First-principles data

Task: estimate the DFT (r2SCAN) result for hexagonal CuScGe in P-62m.
Answer: elongation of the Wulff shape 1, flatness of the Wulff polyhedron 1, largest {hkl} Wulff area fraction 47 %, mean surface energy of the equilibrium morphology 1.54 J m⁻², E_f of a 5 nm nanoparticle -0.511 eV atom⁻¹ and particle sphericity from the Wulff construction 0.95

Task: estimate the r2SCAN+rVV10 result for orthorhombic NiLuO3 in Pnma.
Answer: calculated energy gap 0.24 eV

Q: What does DFT (r2SCAN) give for monoclinic HfSc5N5 in C2/m?
A: The surface formation energy of the most favourable termination of the easiest face at the N-rich extreme is 1.37 J m⁻² and the WF of the most easily formed facet in its most stable termination at the nitrogen-rich chemical potential limit is 2.37 eV.

Q: What does DFT (r2SCAN) give for LiSn4Se5 in I4/m?
A: The compression modulus is 49 GPa.

Task: estimate the r2SCAN+rVV10 result for orthorhombic Zr3Ce5O16 in C222.
Answer: compression modulus 170 GPa

Task: estimate the DFT (r2SCAN) result for a neutral Ba monovacancy (VBa) in orthorhombic Pd5BaSb2 in Immm.
Answer: vacancy-induced change in total magnetic moment 0.00 Bohr magnetons

Q: What does an estimate of Ce³⁺'s light (r2SCAN+U ΔSCF and a learned potential's force constants, scaled to measurement) give for rhombohedral Sc4Sr3O9 in R3?
A: The predicted energy of the 5d–4f luminescence of Ce³⁺ is 1.83 eV.

Q: What does DFT (r2SCAN) give for the (20-25) surface of La2Rh3Cu in R-3m (remark: perhaps lowered by a distortion)?
A: The E_surf is 1.31 J m⁻².

Q: What does r2SCAN+U+rVV10 give for gamma-WFe2O6?
A: The ρ_calc is 6.88 g/cc and the energy above the lowest-energy combination of other phases is 0 meV atom⁻¹.

Task: estimate the r2SCAN+rVV10 result for triclinic CrAg8Sb7S8 in P1.
Answer: compression modulus 41 GPa

Q: What does DFT (PBEsol) give for the orthorhombic Ac3P2S (105) surface in Immm?
A: The E_surf is 0.82 J m⁻².

Q: What does HSE06 with spin-orbit coupling where it matters, averaged at 300 K, over all directions give for Ag2HgSiTe4 in I-4 (carriers: holes)?
A: The HSE06 mean hole effective mass mh* is 0.52 mₑ.